Computed values

Within r2SCAN with a full core hole, an O atom (neighbours Zn at 1.86 Å (which has 3 O), Zn at 1.95 Å (4 O), Zn at 1.96 Å (4 O), Zn at 2.08 Å (4 O)) in amorphous Ga-Zn-O with Ga:Zn = 1:2 (no defects, quench #6, broadening = 1 eV, energy calibrated to expt. ZnO peak) (remark: not checked against measurements; a learned potential made the glass) is found to have a peak cross-section of the O K-edge absorption (1st of 2 peaks) of 1.14 Mb and a peak cross-section of the O K-edge absorption (2nd of 2 peaks) of 0.45 Mb.
Within LAK with a full core hole on r2SCAN geometries, an O atom (of a hydroxyl; neighbours Ga at 1.87 Å (which has 4 O), Ga at 2.06 Å (5 O); H at 0.972 Å; 0.97 Å from the defect) at interstitial H (charge +1; as a hydroxyl; nearest metals Ga at 2.4 Å, Ga at 2.4 Å, Ga at 2.9 Å, Ga at 3.1 Å and Ga at 3.7 Å) in amorphous Ga-Zn-O with Ga:Zn = 1:1 (1 eV broadening applied, energy calibrant: measured ZnO peak) (remark: not checked against measurements; a learned potential made the glass) is found to have a peak cross-section of the O K-edge absorption (1st of 2 peaks) of 1.61 Mb and a peak cross-section of the O K-edge absorption (2nd of 2 peaks) of 0.54 Mb.
Within r2SCAN with half a core hole, an O atom (of a hydroxyl; neighbours Ga at 1.89 Å (which has 4 O), Zn at 2.03 Å (4 O), Zn at 2.13 Å (5 O); H at 1.018 Å; 1.02 Å from the defect) at interstitial H (charge +1; as a hydroxyl; nearest metals Ga at 2.2 Å, Zn at 2.4 Å, Zn at 2.4 Å, Zn at 2.5 Å and In at 2.7 Å) in a-InGaZnO<sub>4</sub> cooled at a rate of 3 × 10¹² K/s (1 eV broadening applied, energy calibrant: measured ZnO peak) (remark: not checked against measurements; a learned potential made the glass) is found to have a peak cross-section of the O K-edge absorption (the only peak) of 1.78 Mb.
An O atom (neighbours Ga at 1.81 Å (which has 4 O), In at 2.10 Å (6 O), In at 2.11 Å (6 O); 3.83 Å from the defect) at an O vacancy (charge +2; the missing O was bonded to 1 In and 2 Ga; nearest metals Ga at 1.8 Å, Ga at 2.2 Å, In at 2.7 Å, Ga at 3.5 Å and Ga at 3.5 Å) in amorphous In-Ga-O with In:Ga = 1:2 (1 eV broadening applied, energy calibrant: measured ZnO peak) was studied in r2SCAN with half a core hole (remark: not checked against measurements; a learned potential made the glass; includes a lasting rearrangement of the glass), where its peak cross-section of the O K-edge absorption (1st of 2 peaks) equals 1.16 Mb and its peak cross-section of the O K-edge absorption (2nd of 2 peaks) equals 1.04 Mb.